Simulation summary

Calculations on an O atom (bonded to 1 In and 2 Ga; 3.52 Å from the defect) at interstitial H (charge +1; as a hydroxyl; nearest metals Ga at 2.5 Å, In at 2.6 Å, Ga at 2.6 Å, In at 2.7 Å and In at 2.9 Å) in non-crystalline In-Ga oxide of metal composition In:Ga = 1:2 with HSE06 on r2SCAN geometries (remark: such values missed their lab check; a learned potential made the glass) yield a nuclear quadrupole coupling constant C_Q of ¹⁷O of 3.21 MHz.